formula  space group  functional  remark  result  experiment
tetragonal zirconium silicon sulfide (ZrSiS)  No. 129  RPBE  -  a-axis length 3.573 Å; lattice parameter c 8.215 Å  a = 3.55 Å (tetragonal)
diamond-cubic germanium  -  optB86b-vdW  the same as without the splitting, since it has no polar mode  top Γ-point phonon frequency ν_max with the long-range dipole-dipole (LO-TO) correction 280 cm^-1  zone-centre LO phonon = 299 cm⁻¹ (diamond, 298 K, bulk reference value, Raman)
tetragonal yttrium phosphate  -  HSE06+D3  -  heat of formation -3.27 eV per atom  -
MnSn2  I4/mcm  LDA  -  net magnetic moment μ 0.61 μB per atom  -